Formula & Method & Remark & Length of the Pb-C bond to the dissociating ligand before dissociation [angstrom] & Wiberg-Mayer bond order to the leaving group (total) & Compliance-based force constant of the bond that breaks [N/m] & net Bader charge on the leaving group in the reactant [e] & Vertical electronic dissociation energy (unrelaxed fragments) [kJ/mol] \\
\hline
gas-phase reaction PbMe → Pb + Me & PBE0-D3(BJ) & spin-orbit coupling is treated only roughly & 2.281 & 0.96 & 154 & -0.39 & 237 \\
the gas-phase reaction PbEt3 → PbEt2 + Et & PBE0-D3(BJ) & - & 2.283 & 0.85 & 141 & -0.27 & 150 \\